Calculated properties

r2SCAN+rVV10 predicts that the reaction SnH2* → Sn* + H2(g) (elimination from an adsorbed fragment; the group's H leaves with one of its own H atoms) bridging neighbouring atoms of two dimers in one row (Si and Si) on otherwise H-covered Si(001)-2×1 (2.36 nm² cell) (remark: not checked against measurements; includes a rearrangement after desorption) has a desorption energy E_des of the gaseous product of -0.32 eV.